{"compound": "monoclinic ordered HfS₁.₅Se₀.₅", "space_group": "Cm", "system": "two-dimensional (2D) nanosheet, 1-layer-thick film", "method": "r2SCAN+rVV10", "harmonic mean of the directional hole effective masses [m₀]": 0.236}
{"compound": "tetragonal Hf1 O12 Sr4 Ti2 Zr1", "space_group": "I4/mmm", "method": "LDA", "remark": "doubtful", "harmonic mean of the directional hole effective masses [m₀]": 1.269}
{"compound": "monoclinic Cd4 Hg1 Mg1 S3 Se3", "space_group": "Cm", "method": "PBEsol", "harmonic mean of the directional hole effective masses [m₀]": 0.245, "formation energy referenced to the Cm phases of MgCd₄HgSe₆ and MgCd₄HgS₆ [meV atom⁻¹]": 8.621}
{"compound": "orthorhombic Al4 As1 P2 Sb1", "space_group": "Amm2", "method": "PBEsol", "harmonic mean of the directional hole effective masses [m₀]": 0.260, "formation energy referenced to the Amm2 phases of Al₄As₃Sb and Al₄P₃Sb [meV atom⁻¹]": 0.323}
{"compound": "InGaS3", "space_group": "Cm", "method": "PBE", "harmonic mean of the directional hole effective masses [m₀]": 1.242, "Hill shear modulus [GPa]": 14.25, "Young's modulus (Voigt–Reuss–Hill average) [GPa]": 35.66}
{"compound": "WSSe", "space_group": "R3m", "system": "sheet, 3 layers", "method": "r2SCAN", "harmonic mean of the directional hole effective masses [m₀]": 1.044}
{"compound": "monoclinic Cd2 Hg1 S8 Zn5", "space_group": "Pm", "method": "LDA", "harmonic mean of the directional hole effective masses [m₀]": 0.370, "formation energy referenced to the Pm phases of Hg₃Zn₅S₈ and Cd₃Zn₅S₈ [meV atom⁻¹]": 0.510}
{"compound": "monoclinic ordered Sb₂S₁.₅Te₁.₅", "space_group": "Cm", "method": "PBE+D3(BJ)", "remark": "doubtful: the gap is so narrow that the bands may be inverted", "harmonic mean of the directional hole effective masses [m₀]": 0.144}
{"compound": "InS", "space_group": "C2/m", "method": "r2SCAN+D4", "harmonic mean of the directional hole effective masses [m₀]": 0.416}
{"compound": "alpha-SnSe", "space_group": "Pnma", "system": "sheet, 3 layers", "method": "GLLB-SC", "remark": "doubtful", "harmonic mean of the directional hole effective masses [m₀]": 0.309}
{"compound": "orthorhombic Cr2 Li1 Na3 O8", "space_group": "Amm2", "method": "PBEsol", "harmonic mean of the directional hole effective masses [m₀]": 3.119, "formation energy referenced to the Cmcm phases of Na₂CrO₄ and Li₂CrO₄ [meV atom⁻¹]": 14.81}
{"compound": "InGaS2", "space_group": "P63mc", "system": "sheet, 1 layer", "method": "rVV10", "harmonic mean of the directional hole effective masses [m₀]": 3.275}
{"compound": "tetragonal Cd1 Hg1 Se4 Zn2", "space_group": "P4̄2m", "method": "PBEsol", "harmonic mean of the directional hole effective masses [m₀]": 0.114, "Hill shear modulus [GPa]": 17.66, "Young's modulus (Voigt–Reuss–Hill average) [GPa]": 48.64, "maximum phonon frequency at Γ (simulation cell) [1/cm]": 232.5, "ν (Hill average)": 0.377, "isotropic aggregate V_P [km s⁻¹]": 3.780}
{"compound": "PtS2", "space_group": "P-3m1", "method": "optB88-vdW", "remark": "doubtful: it relaxed to a cell whose proportions differ from the given one's by over 8%", "harmonic mean of the directional hole effective masses [m₀]": 0.815}
{"compound": "monoclinic ordered In₀.₄Sc₀.₆N", "space_group": "C2/m", "method": "r2SCAN", "remark": "doubtful", "harmonic mean of the directional hole effective masses [m₀]": 0.538}
{"compound": "monoclinic Na8 O12 Sn3 Ti1", "space_group": "C2", "method": "WC", "remark": "doubtful", "harmonic mean of the directional hole effective masses [m₀]": 5.138}